Calculated properties

LaCuNiGe2 in I-4m2 / DFT-r2SCAN / volume 17.7 Å³ per atom
Cd₃PBrI₂ in Pm, uniaxial [010] strain of +1.5%, laterally clamped / CHGNet 0.3.0 (machine-learned potential) / energy relative to the unstrained cell 0.617 meV/atom / uniaxial stress, positive in tension 0.306 GPa
Cs₃AuBr₂ in I4/mmm / PBEsol+D3 / volume 43.2 Å³ per atom
In4BAs4Sb in R3m, at 3 GPa / DFT-PBEsol (remark: doubtful) / density of states within about 0.2 eV of the Fermi level 0.114 states/eV per atom
MgHfGa₆ in P4/mmm / DFT-r2SCAN / theoretical band gap 0.00 eV
rock-salt baria in Fm-3m, (001) biaxial strain, ε = +2.4% / DFT (LDA) / energy relative to the unstrained cell 10.94 meV/atom / mean in-plane stress, positive in tension 3.525 GPa
CuNiGaAl in P4mm, cell parameters taken from PdNiGaAl / DFT-r2SCAN / resistivity from phonons at 300 K (in the basal plane) 9.196 μΩ cm / resistivity from phonons at 300 K (along c) 11.54 μΩ cm / electron-phonon coupling constant λ 0.359 / electrons' mean free path at 300 K 12.74 nm
In₂GaAlN₄ in P-42m, under biaxial strain of -3% in the (001) plane, other dimensions fixed / MS-B86bl / energy relative to the unstrained cell 28.22 meV/atom / mean in-plane stress, positive in tension -11.46 GPa